Simulation summary

According to PBEsol+DMFT, TiNbZn2 (P4/mmm) has a largest screened d-shell local moment in the paramagnetic phase of 0.213 μB, an instantaneous d-shell moment (maximum over sites) of 1.769 μB and a quasiparticle mass enhancement of 1.196. At the PBEsol+DMFT level, Pt3MoSe2Te6 (P3m1) shows a largest screened d-shell local moment in the paramagnetic phase of 0.033 μB, an instantaneous d-shell moment (maximum over sites) of 1.817 μB and a quasiparticle mass enhancement of 1.006.